Simulation summary

## BiVSe₄ (C2/m)
rev-vdW-DF2 results
mean distance from the V site to its 6 nearest neighbours: 2.526 Å